DFT results

Calculations on a native oxygen interstitial in orthorhombic GaLa$_3$O$_6$ (Cmc2$_1$) (Δμ at the growth limit of lowest defect ΔH$_f$) with r2SCAN with HSE06 band edges yield a formation energy with Fermi level at valence band top (charge +2) of 0.21 eV.
Calculations on bismuth-site europium in monoclinic Bi$_2$Sr$_2$O$_2$Se$_3$ (C2/m) (Δμ at the growth limit of lowest defect ΔH$_f$) with r2SCAN with HSE06 band edges yield a formation energy with Fermi level at valence band top (charge 0) of 0.69 eV.
Calculations on oxygen-site chlorine in monoclinic Au$_2$Se$_4$O$_{11}$ (C2/c) (at (0.13, 0.05, 0.75), Wyckoff 8f, μ$_i$ from equilibrium with the crystal's decomposition phases) with r2SCAN with HSE06 band edges (remark: further charges may be stable) yield a formation energy with Fermi level at valence band top (charge +1) of -0.17 eV.
Calculations on Mn on Zn's site in RbZn4(BO3)3 (P2/c) (site 4g at 0.21 0.33 0.56, in the growth that favours it most) with r2SCAN with HSE06 band edges yield a formation energy with Fermi level at valence band top (charge 0) of 0.12 eV.
With r2SCAN with HSE06 band edges, we obtain for copper-site manganese in monoclinic GaCdCuS$_3$ (Cm) (Δμ at the growth limit of lowest defect ΔH$_f$) (remark: further charges may be stable) a formation energy with Fermi level at valence band top (charge +1) of -0.60 eV.
With r2SCAN+rVV10 with HSE06 band edges, we obtain for C on N's site in Ba3Sr3Sb2N2 (P63/mmc) (in the growth that favours it most) a formation energy with Fermi level at valence band top (charge +2) of 0.07 eV and a formation energy with Fermi level at valence band top (charge 0) of 1.77 eV.
Calculations on interstitial Zn in LiNbO3-type ZnGeO3 (R3c) (in the growth that favours it most) with r2SCAN with HSE06 band edges (remark: further charges may be stable) yield a formation energy with Fermi level at valence band top (charge +2) of -2.30 eV.
With r2SCAN with HSE06 band edges, we obtain for oxygen-site nitrogen in rhombohedral Zr$_7$Sr$_2$O$_{16}$ (R-3) (6c position, (x, y, z) = (0, 0, 0.43), growth chemical potentials minimizing the defect's E$_{form}$) (remark: further charges may be stable) a formation energy with Fermi level at valence band top (charge +1) of 0.03 eV.
With r2SCAN with HSE06 band edges, we obtain for oxygen-site chlorine in hexagonal BaGaBO$_3$F$_2$ (P6$_3$/m) (Δμ at the growth limit of lowest defect ΔH$_f$) a formation energy with Fermi level at valence band top (charge +1) of -1.16 eV.
With r2SCAN with HSE06 band edges, we obtain for magnesium on the vanadium site in α-magnesium pyrovanadate (at (0.36, 0.74, 0.03), Wyckoff 4e, for the growth condition that minimizes the defect's E$_f$) a formation energy with Fermi level at valence band top (charge +2) of 0.50 eV, a formation energy with Fermi level at valence band top (charge +1) of 2.06 eV, a formation energy with Fermi level at valence band top (charge 0) of 4.86 eV, a formation energy with Fermi level at valence band top (charge -1) of 8.13 eV, a formation energy with Fermi level at valence band top (charge -2) of 11.28 eV and a formation energy with Fermi level at valence band top (charge -3) of 14.81 eV.
With r2SCAN+rVV10 with HSE06 band edges, we obtain for cadmium-site manganese in orthorhombic ordered Hg$_{0.5}$Cd$_{0.5}$Te (Pmn2$_1$) (Δμ at the growth limit of lowest defect ΔH$_f$) a formation energy with Fermi level at valence band top (charge 0) of 0.06 eV.
Calculations on arsenic-site tungsten in rooseveltite (bismuth arsenate) (Δμ at the growth limit of lowest defect ΔH$_f$) with r2SCAN with HSE06 band edges yield a formation energy with Fermi level at valence band top (charge +1) of -2.12 eV, a formation energy with Fermi level at valence band top (charge 0) of 1.92 eV and a formation energy with Fermi level at valence band top (charge -1) of 4.14 eV.